DFT results

Task: estimate the B3LYP result for Al₃AsPSb (Cm, monoclinic).
Answer: calculated E_g^dir 2.179 eV

Q: What does HSE03 give for Cl₆Rb₃Y (R3̄, rhombohedral)?
A: The calculated E_g^dir is 6.324 eV, the Hill-averaged shear modulus G_H is 5.43 GPa, the VRH-averaged elastic modulus E is 14.39 GPa, the elastic stiffness constant C11 is 24.65 GPa, the elastic stiffness constant C12 is 12.73 GPa and the elastic stiffness constant C13 is 8.61 GPa.

Task: estimate the DFT-HSE06 result for InPS₂Se₂ (P1, triclinic).
Answer: calculated E_g^dir 3.225 eV

Task: estimate the DFT-r2SCAN result for Be₃MgSeTe₃ (R3m, rhombohedral) (-2.4% uniaxial strain along [0001], other dimensions held).
Answer: calculated E_g^dir 2.210 eV